MgY2Zn2Cd2 (C2/m)
functional: r2SCAN
mean distance from Zn to its 5 nearest neighbours: 2.702 Å
mean distance from Cd to its 5 nearest neighbours: 2.879 Å